Formula & Case & Method & Remark & Stretched Co-P bond length in the TS geometry (bond breaking) [Å] & Absolute value of the transition-state imaginary frequency, frozen slab [cm^-1] & Bader charge on the adsorbate in the transition state (net) [e] & ZPVE correction to the forward barrier height [eV] \\
\hline
CoH(PF$_{3}$)$_{4}$_ads → CoH(PF$_{3}$)$_{3}$_ads + PF$_{3}$_ads on the Co/Si-terminated (100) face of CoSi (areal density of preadsorbed Si = 15.4 nm⁻²) & surface cell area 1.56 nm² & rev-vdW-DF2 & the layer is metastable; a lower path, on which other bonds change too, may exist & 3.13 & 80 & -0.47 & -0.07 \\
the reaction CoH(PF3)* → CoH* + PF3* on Co/Si-terminated CoSi2(110) & - & rev-vdW-DF2 & - & 2.25 & 91 & -0.44 & -0.04 \\